Simulation summary

## Cu₃Ni₄ (space group #139), +0.75% biaxial strain in the (001) plane
DFT (PBEsol) results
density of states within about 0.2 eV of the Fermi level: 1.215 states/eV per atom
spin polarisation near the Fermi level: -65.04 %
largest spin moment on one atom: 0.461 μB
energy relative to the unstrained cell: 0.808 meV/atom
mean in-plane stress, positive in tension: 1.513 GPa

## Cu₆PtNb₂Ti (space group #99)
DFT-LDA results
density of states within about 0.2 eV of the Fermi level: 0.768 states/eV per atom